With DFT-r2SCAN, we obtain for a defect pair of a carbon-on-oxygen substitution and a silicon-on-hafnium substitution in monoclinic HfO₂ (space group P2₁/c, #14) (charge +3, at a 3-fold site of O, C1 symmetry, atom: the defect's Si, with 4 O and 1 C as neighbours) an Einstein frequency along the stiffest axis (all other atoms fixed) of 630 cm^-1, an Einstein wavenumber along the intermediate principal axis (all other atoms fixed) of 535 cm^-1 and a single-atom vibrational frequency in the softest direction with all other atoms frozen of 450 cm^-1.

With r²SCAN+rVV10, we obtain for wurtzite GaN with Li on 8.33% of the cation sites and Ta on 8.33% of the cation sites (stress-free, one quasi-random Ga40Li4Ta4N48 cell) (remark: not checked against measurements) a c-axis longitudinal acoustic velocity with piezoelectric stiffening of 6.85 km s⁻¹.

With r²SCAN+rVV10, we obtain for the etch step (*O)3SiF + SF4(g) → (*O)2SiF2 + *OSF3 (SF4 breaking the Si-O back bond) on (101) surface of α-cristobalite SiO₂ with a single-silanol density of 4.9 nm⁻² (1.63 nm² supercell) a zero-point energy term ΔZPE in the reaction barrier from the adsorbed state of -0.01 eV, a ZPE correction to the transition-state energy relative to the separated reactants of 0.01 eV, a ZPE correction to the reactant adsorption energy of 0.02 eV and a change in zero-point energy from the separated reactants to the product of 0.03 eV.

With r²SCAN-D4//ωB97X-D3(BJ), we obtain for the gas-phase dissociative ionization e⁻ + Fe(CO)3(PH3) → Fe(CO)2(PH3)⁺ + CO + 2 e⁻ (remark: not checked against measurements; a ground state's spin is unsure) a reaction threshold energy from thermochemistry at 0 K of 8.75 eV.

With HSE06-D3//r²SCAN+rVV10, we obtain for GaCl₃-adsorbed slab of hydroxylated β-Ga₂O₃(010) with 5.8 terminal OH and 5.8 bridging OH per nm² (molecularly adsorbed at 0.73 per nm²) (remark: not checked against measurements; counts from the monomer, though the vapour can be largely dimers) an adsorption energy E_ads (negative = exothermic) of -1.98 eV.

With CCSD(T)//PBE0-D3(BJ), we obtain for the gas-phase reaction P(NCO)3 → P(NCO)2 + NCO (remark: not checked against measurements) an enthalpy of bond dissociation at 298 K of 353.4 kJ mol⁻¹.

Calculations on the reaction Ru(tmm)(CO)3* → Ru(CH2C(CH)CH2)(CO)3* + H* on Ru/Si-terminated CsCl-type RuSi(110) (tmm: trimethylenemethane) with optB88-vdW//rev-vdW-DF2 (remark: this method puts whole depositions too far uphill) yield a reaction energy with each species adsorbed separately of -1.24 eV.

With DFT-HSE06, we obtain for a boron-on-silicon substitution in hafnon (HfSiO₄) (charge 0, spin 1/2, about Cs symmetry, nucleus: Hf with 8 O at 2.06 to 2.30 Å, 2.3 Å from the atom with the most spin) (remark: the isotropic part lacks core polarization) a Hf-177 isotropic HFCC of -11.2 MHz and a dipolar ¹⁷⁷Hf hyperfine coupling constant T (A∥ = a_iso + 2T) of -0.71 MHz.

Calculations on CHCCHCHCC adsorbed on Si-terminated IrSi(011) (axes b < a < c) with r²SCAN+rVV10//rev-vdW-DF2 (remark: the same calculation in rev-vdW-DF2 missed its lab check) yield a formation energy with CH₄(g) and H₂(g) as reference states of 9.20 eV.

Calculations on an O atom (neighbours Ga at 1.91 Å (which has 4 O), Zn at 1.97 Å (4 O), Zn at 2.04 Å (4 O), In at 2.32 Å (4 O); 3.29 Å from the defect) at an O vacancy holding one H (charge 0; as H on metal; the missing O was bonded to 1 In, 1 Ga and 1 Zn; nearest metals Zn at 2.1 Å, Ga at 2.2 Å, In at 2.3 Å, Zn at 2.8 Å and In at 3.0 Å) in amorphous InGaZnO4 of low density (5.24 g/cm³) with LAK on r²SCAN geometries (remark: not checked against measurements; a learned potential made the glass; this form is never the stable one in HSE06) yield an isotropic component of the ¹⁷O hyperfine tensor of -115 MHz, a smallest-magnitude principal value of the ¹⁷O hyperfine tensor of -104 MHz, a ¹⁷O hyperfine tensor eigenvalue of second-largest magnitude of -104 MHz and a ¹⁷O HFC tensor principal value of greatest magnitude of -138 MHz.

With rev-vdW-DF2, we obtain for the dissociation of adsorbed AlClI₃ into adsorbed AlI₃ and Cl on the Al/Rh-terminated RhAl(110) surface (remark: this method missed its lab check; only an estimate, as no saddle converged; further bonds break past the saddle) a barrier height from the adsorbed reactant to the transition state of 0.48 eV.

With DFT-r2SCAN, we obtain for a Zn atom (bonded to 5 O at 1.97 to 2.45 Å) in amorphous Ga-Zn oxide (Ga:Zn = 1:2) (defect-free, quenched sample 2) (remark: such values missed their lab check; a learned potential made the glass) a ⁶⁷Zn quadrupolar coupling constant C_Q of 27.9 MHz and a η_Q of 0.52.

With DFT-r2SCAN, we obtain for an O atom (bonded to 2 In and 2 Zn; to 3 In and 1 Zn without the defect; 2.76 Å from the defect) at an O vacancy (charge 0; the missing O was bonded to 2 In and 2 Zn; nearest metals In at 1.4 Å, Zn at 2.1 Å, In at 2.7 Å, Zn at 3.2 Å and Zn at 3.3 Å) in amorphous indium zinc oxide with an atomic In:Zn ratio of 1:3 (remark: not checked against measurements; a learned potential made the glass; includes a lasting rearrangement of the glass; with the core hole its sign may differ) an O 1s XPS binding energy shift (initial-state approximation) referenced to the mean of all O sites in the defect-free film of 0.18 eV and a defect-induced initial-state shift in the O 1s binding energy of the same atom of 0.22 eV.

With DFT-PBEsol, we obtain for the Σ11 (771̄)/(5̄5̄7) ATGB (tilt axis [11̄0]) in fcc-Rh (remark: the same calculation in r2SCAN missed its lab check) a grain boundary energy per unit area of 1.398 J/m2.

With ωB97M-V//ωB97X-D3(BJ), we obtain for gaseous SeF3 (name: selenium trifluoride) (remark: not checked against measurements) a vertical ionisation energy (VIE) of 11.22 eV, an IE_ad of 8.77 eV, an E(neutral) − E(anion) with both at the neutral equilibrium geometry of 2.61 eV and a vertical detachment energy of the anion of 3.53 eV.

With r²SCAN+rVV10, we obtain for phenol adsorbed on Ru(0001), with a quarter layer of O in hcp hollows (2×2) (molecularly adsorbed at 0.99 per nm²) a distortion energy of the surface on adsorption of 1.37 eV, a deformation energy of the adsorbate of 0.81 eV, an interaction energy between the deformed adsorbate and the deformed surface of -3.42 eV and an adsorption energy contribution from nonlocal vdW correlation of -0.80 eV.

With DFT-r2SCAN, we obtain for an In atom (bonded to 6 O; 2.62 Å from the defect) at interstitial H (charge -1; as a hydroxyl; nearest metals In at 2.6 Å, In at 2.6 Å, In at 2.6 Å, In at 2.8 Å and In at 3.1 Å) in amorphous In-Ga oxide (In:Ga = 3:1) (remark: such values missed their lab check, which had only other elements; a learned potential made the glass; it may ionize in a larger cell; metals trap two of the electrons, and in HSE06 such forms are almost never as stable as charge +1; includes a lasting rearrangement of the glass) a C_Q(¹¹⁵In) of -148 MHz and a η_Q of 0.83.

With ωB97X-D3(BJ), we obtain for gaseous Al(SH)2⁻ (singlet, anion of: bis(sulfanyl)aluminium) a zero-point vibrational energy of 0.507 eV, an ω_min (harmonic) of 135 cm^-1 and a maximum harmonic wavenumber ν̃_max of 2752 cm^-1.

With harmonic transition-state theory on rev-vdW-DF2, we obtain for the reaction AlBrCl2* → AlCl2* + Br* on Al/Sc-terminated Al3Sc(111) (remark: this method missed its lab check on barriers) a decadic logarithm of the forward rate coefficient in s⁻¹ at 200 °C of 11.7, a decadic logarithm of the forward rate coefficient in s⁻¹ at 300 °C of 11.8, a decadic logarithm of the forward rate coefficient in s⁻¹ at 400 °C of 12.0, a base-10 logarithm of the per-site reverse rate constant in s⁻¹ at 300 °C and unit coverages of 9.9 and a common logarithm of the reaction probability per molecule striking the surface from the gas at 300 °C of 0.0.

Calculations on the aqueous cleavage of the Si-Ge bond of Si(GeH3)(OH)2-GeH3 (a cluster model of SiGe) by water (3 further explicit waters, in pure water, associative path) with ωB97M-V/SMD//B3LYP-D4 (remark: this method missed its lab check) yield a ΔG of the reactant complex vs. separated reactants (25 °C) of 11.0 kJ mol⁻¹, a G_rel of the 1st intermediate (adduct, T = 25 °C, referenced to separated reactants) of 75.8 kJ mol⁻¹, a Gibbs free energy of TS2 (Si–Ge bond cleavage) relative to the separated reactants at 25 °C of 78.3 kJ mol⁻¹, a ΔG(separated reactants → Int2) at 25 °C, with the bond cleaved and a new substituent on the central atom of 53.3 kJ mol⁻¹ and a ΔG(separated reactants → product complex) at 25 °C of -78.7 kJ mol⁻¹.

Calculations on an yttrium-on-silicon substitution in beta-Si₃N₄ (space group P6₃/m, #176) (charge -2, spin 1/2, about Cs symmetry, nucleus: Si with 4 N at 1.72 to 1.73 Å, 7.39 Å from the atom with the most spin) with PBEsol on HSE06 geometries (remark: this charge is never the stable one) yield an atomic spin population (Voronoi partitioning) of 0.004 electrons.

Calculations on the reaction W(CH3NCH2)(N(CH3)2)* → W(N(CH3)2)* + CH3NCH2* on Si-terminated tetragonal WSi2(112) with harmonic transition-state theory on optB88-vdW//rev-vdW-DF2 (remark: the same calculation in rev-vdW-DF2 missed its lab check on barriers; the surface itself rearranges; a much lower path may exist; an earlier saddle may be higher) yield a base-10 logarithm of the per-site reverse rate constant in s⁻¹ at 300 °C and unit coverages of 6.7.

Calculations on the reaction Al(C2H5)* + F* + Zn(C2H5)2(g) → Al(C2H5)2* + ZnF(C2H5)(g) at a top Al atom (originally bonded to 4 F and 2 O) on amorphous-phase AlOF (with surface reconstruction, 1.39 nm² surface cell) with ωB97M-V//r²SCAN+rVV10 (remark: not checked against measurements; a state may be metastable; one site of one small amorphous model) yield a ΔE_uptake of the ligand of 1.70 eV.

Calculations on a Si atom (bonded to 2 O at 1.59 to 1.62 Å and 2 N at 1.73 Å; bonded to the added O; 3.5 Å into the amorphous Si2N2O from the interface) at a Si dangling bond (backed by two N and one O) with added OH (charge 0; 3.9 Å into the amorphous Si2N2O from the interface) in a stack of Si₂N₂O/Si(001) with HSE06 ΔSCF (remark: atoms' shifts narrowly missed their lab check; one small model of the interface; the frozen core made Si's shifts 12% too large in test molecules; includes this model's interface dipole) yield a binding-energy shift of the Si 2p photoemission line from its mean position in the defect-free Si interior of 2.66 eV.

Calculations on N at a vacancy trap site in Hf (space group P6₃/mmc, #194) (equilibrium vacancies, 1 bar N₂, compound formation excluded) with r²SCAN+rVV10 on rescaled r²SCAN geometries (remark: not checked against measurements; a site further from the vacancy may bind it more; beyond the dilute limit, so only a formal value) yield a log10 of the nitrogen solubility (atoms per host atom) at 100 °C of 13.7, a log10 of the nitrogen solubility (atoms per host atom) at 400 °C of 6.0 and a log10 of the nitrogen solubility (atoms per host atom) at 800 °C of 2.5.

Calculations on an O vacancy with added NH (charge +2; 1.3 Å into the amorphous In2O3 from the interface; nearest its centre are H at 0.5 Å, N at 0.5 Å and O at 1.6 Å) in a stack of amorphous HfO₂ film on amorphous In₂O₃ with PBEsol on HSE06 geometries (remark: atoms' shifts narrowly missed their lab check; one small model of the interface; includes a wider rearrangement of the stack) yield a defect-induced initial-state O 1s core-level shift for one atom 3.2 Å from the defect center of 0.39 eV, a defect-induced O 1s core-level binding energy shift (initial-state approximation, single atom at 3.3 Å from the defect centre, lower-valued of 2 groups there) of 0.18 eV, an initial-state O 1s core-level shift (CLS) in binding energy due to the defect for a single atom at 3.3 Å from its centre (higher in value of 2 inequivalent sites there) of 0.35 eV, a defect-induced initial-state In 3d core-level shift for one atom 3.3 Å from the defect center of 0.08 eV, a defect-induced In 3d core-level binding energy shift (initial-state approximation, single atom at 3.4 Å from the defect centre, lower-valued of 2 groups there) of -0.14 eV and an initial-state In 3d core-level shift (CLS) in binding energy due to the defect for a single atom at 3.4 Å from its centre (higher in value of 2 inequivalent sites there) of 0.48 eV.

Calculations on antiparallel bilayer ZrSe₂ with AbC AcB stacking (compressive normal stress of 1 GPa across the layers, letters run bottom to top, capital letters denote anions) with HSE06 on r²SCAN+rVV10 geometries (remark: not checked against measurements) yield an average electrostatic potential at the top-layer atoms relative to the bottom-layer atoms of 52.5 mV.

Calculations on a surface Zr atom (bonded to 5 O, and to F of the adsorbate; 1.0 Å below the adsorbate-free surface's top heavy atom) beside reacted NF3 (split into NO (with O from the slab, with no bond to the surface) and 3 × F (on Zr)) on clean m-ZrO₂(1̄11) (surface coverage 0.75 nm⁻²) with r²SCAN+rVV10 (remark: other products may be lower) yield a min. Zr-O bond distance of 1.99 angstrom, a Zr-O bond length (max) of 2.17 angstrom and a Zr–F bond length to the adsorbate of 2.18 angstrom.

Calculations on the cleavage of the Ge–H bond in the GeH(SiH₃)F–H cluster model of SiGe by OH⁻ in aqueous solution (3 extra explicit H2O, [etchant] = 1 M, associative pathway) with r²SCAN-D4/SMD//B3LYP-D4 (remark: this method missed its lab check; the change with temperature is unreliable; ωB97M-V's barriers for Ge and SiGe are far above those from measured etch rates) yield a lg(k/s⁻¹) per bond from Eyring theory at 80 °C and c(etchant) = 1 mol/L of -0.3.

With DFT-r2SCAN, we obtain for O on F's site next to interstitial H in CaF2 (space group Fm-3m) (charge 0, atom: O with 1 H at 0.97 Å, 4 Ca at 2.40 Å and 6 F at 2.69 to 2.82 Å, part of the defect) a ground-state partial charge on oxygen from Bader analysis of -1.35 e.

With DFT-PBEsol, we obtain for polar orthorhombic (Pca2_1) Hf₀.₅Zr₀.₅O₂, Al on 6.25% of cation sites, Si on 3.12% of cation sites, compensating O vacancies on 1.56% of O sites (zero stress, single Zr₁₅Hf₁₄Al₂SiO₆₃ SQS, single domain, axis 1 ∥ long axis, axis 3 ∥ P (fluorite reference)) (remark: not checked against measurements; uncertain, as one strain is very soft) a piezoelectric charge coefficient (d33) of -3.3 pm/V, a piezoelectric charge coefficient (d31) of -4.9 pm/V, a piezoelectric charge coefficient (d32) of -2.1 pm/V, a piezoelectric charge coefficient (d15) of -22.1 pm/V and a piezoelectric charge coefficient (d24) of 12.0 pm/V.

Calculations on the reaction SiH2Cl* → SiH2* + Cl* (decomposition of an adsorbed fragment; the group's Cl moves to a surface Si atom that is three or more bonds from its site, and its Si atom bonds to a surface Si atom that is two bonds from its site) at the two atoms of one dimer (Si-SiH2Cl and Si-Cl) on otherwise clean 2×1-reconstructed Si(001) under an in-plane strain of +3.0% (surface cell area 2.51 nm²) with transition-state theory on rev-vdW-DF2//r²SCAN+rVV10 (remark: r2SCAN+rVV10 missed its lab check on barriers; a bare dimer is flat rather than buckled in some state; on this stretched face a flat dimer may be lower; the path was followed in a higher electronic state) yield a log10 of the rate coefficient in s⁻¹ for the barrier crossing out of an intermediate at 400 °C of 6.6, a log10 of the rate coefficient in s⁻¹ for the barrier crossing out of an intermediate at 600 °C of 7.8, a log10 of the rate coefficient in s⁻¹ for the barrier crossing out of an intermediate at 800 °C of 8.6 and a log10 of the rate coefficient in s⁻¹ for the barrier crossing out of an intermediate at 1000 °C of 9.1.